RPBE//rev-vdW-DF2 gives the surface step Rh(acac)(CO)2* → Rh(acac)(CO)* + CO* on Al-precovered Rh(111) (11.4 Al/nm²) (1.57 nm² cell, acac: acetylacetonate) (remark: the layer has a lower arrangement that the search missed; the surface itself rearranges; the search may have missed a lower arrangement of the layer) an energy of the activated complex relative to the reactant in the gas phase of -1.48 eV.